DFT results

We ran DFT-r2SCAN on F interstitial migration in Mo [Im3̄m, cubic] (rate-limiting transition state for 3D diffusion, F adjacent to 5 Mo) and found that its shortest F-Mo interatomic distance is 1.99 Å, its shortest distance from F to any Mo site of the undistorted host lattice is 1.63 Å and its F jump distance is 1.12 Å.